Simulation summary

Calculations on a neutral V vacancy in Zr2V3W (space group R-3m) (24-atom cell) with r2SCAN yield a density of states within about 0.4 eV of the Fermi energy of 1.306 states/eV per atom.
With PBEsol, we obtain for neutral V_Ni (next to 6 Al and 6 Ni) in Ni₂CuAl₄ (space group R3m, no. 160) (supercell of 28 atoms) a density of states within about 0.4 eV of the Fermi energy of 0.489 states/eV per atom.
Calculations on Li_Au in Be₁₂Au (space group I4/mmm, no. 139) (1/4 substitution) with r2SCAN yield a density of states within about 0.4 eV of the Fermi energy of 0.230 states/eV per atom.
With GAM, we obtain for NbWMo2Se8 (space group Imm2) (remark: doubtful: the cell's symmetry or starting geometry may have kept it from a lower structure) a density of states within about 0.4 eV of the Fermi energy of 0.294 states/eV per atom.